Computed values

r2SCAN+rVV10 run on α-NaFeO2-type SrHfN2 finished: CBM effective mass = 0.28 m_0
r²SCAN run on NaTaOCl4 [C2] finished: electronic part of the relative permittivity (εel) = 3.57
r²SCAN run on RbK2CuSi4 [Ama2] finished: average volume per atom = 29.6 A^3/atom
r²SCAN run on orthorhombic NaTaO3 [Pnma] finished: theoretical density = 7.15 g/cm³, formation energy ΔEcp relative to the most competing phases = -56 meV per atom, cohesive energy Ec = 6.41 eV atom⁻¹; vs experiment: density 7.119 g/cm³ (perovskite type, X-ray cell volume)
a learned potential, on a structure that the potential relaxed and DFT didn't run on Ni3BeSi4 [R-3m] finished: V_MLIP (MLIP-relaxed geometry, not DFT-relaxed) = 11.86 A^3/atom, MLFF formation energy E_form of the MLFF-optimised structure without DFT re-optimisation = -0.393 eV atom⁻¹, energy relative to competing phases from a machine-learning potential, on a geometry optimized with the potential but not with DFT = 5 meV per atom
r2SCAN+rVV10 run on SnSb2Te [R3m] finished: average volume per atom = 31.7 A^3/atom
HSE06 run on Rb3Bi [P63/mmc] finished: average volume per atom = 52.2 A^3/atom
r²SCAN run on La2PtO2 [P-3m1] finished: G = 39.7 GPa, Young's modulus of elasticity = 105 GPa
HSE06 run on MgGaCl3 [Pm-3m] finished: computed energy band gap = 4.92 eV
Boltzmann equation in PET-MAD, on a structure that the potential relaxed and DFT didn't run on KInSnTe4 [Ama2], temperature: 300 finished: wave-like tunneling fraction of κL at 300 K from the Boltzmann transport equation with a machine learning potential = 9 %, relative weight of the four-phonon channel in the scattering of phonons that carry heat, from MLIP-based Boltzmann transport at 300 K = 16 %, phonon mean free path at which the normalized cumulative κL reaches 0.5 (BTE with an MLFF, T = 300 K) = 13.9 nm
HSE06 run on Pb2SeI2 [P-3m1] finished: computed energy band gap = 1.86 eV
r2SCAN+rVV10 run on Cs2LiAlF6 [P-3m1] finished: average volume per atom = 16.0 A^3/atom
HSE06 run on Ca6SiN2Se [Cmmm] finished: ΔEf = -1.02 eV atom⁻¹
HSE06 run on Sr2HgMoO6 [C2/m] finished: computed lowest direct bandgap = 2.94 eV
r2SCAN+D4 run on LuZnGaC2 [P3m1] finished: net spin moment = 0.00 μB/atom
TASK run on ZnVO2(PO4) [P1] finished: computed energy difference ΔEg between the smallest direct and fundamental band gaps in TASK = 0.09 eV
r²SCAN run on RhAgH2 [R-3m] finished: ρph(300 K) along the best-conducting direction (r2SCAN) = 7.62 μΩ cm
r²SCAN run on LuAc2AlO6 [Fm-3m] (remark: without LO-TO splitting) finished: highest-frequency Γ mode without LO–TO splitting = 776 cm-1
DD-r2SCANH with spin-orbit coupling run on La2CdO2Se2 [P42/nmc] finished: Eg^dir − Eg (DD-r2SCANH) = 0.00 eV
r2SCAN+rVV10 run on Li4LaAsI4 [I4/mmm] finished: average volume per atom = 31.0 A^3/atom
GGA-PBEsol run on LaCu2Ga2 [I4/mmm] finished: average volume per atom = 17.9 A^3/atom
r²SCAN run on Tl2Si2O7 [C2/m] finished: theoretical density = 6.80 g/cm³, formation energy ΔEcp relative to the most competing phases = 17 meV per atom, cohesive energy Ec = 5.02 eV atom⁻¹
time-dependent LDA run on EuPaS4 [I41/amd] finished: energy loss at the strongest EEL peak by time-dependent density functional theory = 19.1 eV
r2SCAN with independent particles and HSE06's gap, at 589 nm run on GaAlSiO4 [Pna21] finished: birefringence at 589 nm (if below the direct band gap) = 0.124, real part of the refractive index at 589 nm (provided the direct gap exceeds the photon energy) = 1.86